DFT results

compound; symmetry; system; functional; remark; result
ZrCd; P4/nmm; (001)-oriented surface, d_slab = 8.9 Å; r2SCAN; -; "mean distance to the nearest neighbour 3.083 Å; distance between the film's outermost nuclei 6.479 Å; shortest distance between two atoms 3.082 Å"
Zr₂VCN₂; P3m1; neutral carbon vacancy, 24-atom cell, chemical potentials of the pure elements; SevenNet-0 (machine-learned potential); -; defect formation energy 0.7 eV
Cu₂Cr₃TaS₈; P2/m; cobalt at the copper position, sublattice concentration 1/4; r2SCAN; not the ground state; "lattice constant a 5.751 Å; lattice constant b 6.919 Å; lattice constant c 5.968 Å; mean distance from the doped site to its 6 nearest neighbours 2.462 Å; change in volume per atom -0.610 %"
BeHg₃Te₄; P-43m; -; PBEsol; -; volume 31 Å³/atom
phi-AgIn2; I4/mcm; Cu substituting for Ag, 1 in 8; r2SCAN; -; "mean distance from the doped site to its 10 nearest neighbours 2.853 Å; change in volume per atom -1.596 %"
Pb₈SSe₃Te₄; R-3m; chlorine at the selenium position, sublattice concentration 1/6; r2SCAN; -; substitution energy -0.1 eV
rubidium tin trichloride (RbSnCl₃); P2₁/m; (100)-oriented surface, d_slab = 11.0 Å; PBEsol; -; surface energy 0.1 J/m2
HgZn₃SeTe₃; P3m1; iodine at the tellurium position (next to 1 Hg and 3 Zn), sublattice concentration 1/12; r2SCAN; -; "calculated widest gap near the Fermi level 0.272 eV; calculated gap between filled and empty levels 0.000 eV"
RbGd₂CuS₄; Cmcm; -; PBEsol; -; largest spin moment on one atom 6.900 μB
Pd₅BiSe; P4/mmm; neutral bismuth vacancy, 28-atom supercell; r2SCAN; -; "mean outward shift of the defect site's first shell of neighbours -0.073 Å; largest shift of a host atom 0.080 Å"
BaAl₂Ge₂; I4/mmm; (101)-oriented surface, d_slab = 16.1 Å; EV93; -; calculated band gap 0.0 eV
Ni3C; P6322; (11-20) surface, 11.3 Å film; HISS; doubtful: it includes the strain energy of another functional's geometry; surface energy 2.4 J/m2